Simulation summary

arsenic triselenide (C2/m), magnesium interstitial (Mg_{i})
functional: HSE06
distance from the Mg atom to its nearest neighbour, Se (charge +2): 2.68 Å
distance from the Mg atom to its nearest neighbour, Se (charge 0): 2.53 Å

cristobalite-like germanium diselenide (I-42d), magnesium interstitial (Mg_{i})
functional: DD-RSH-CAM
distance from the Mg atom to its nearest neighbour, Se (charge +2): 2.59 Å
distance from the Mg atom to its nearest neighbour, Se (charge 0): 2.53 Å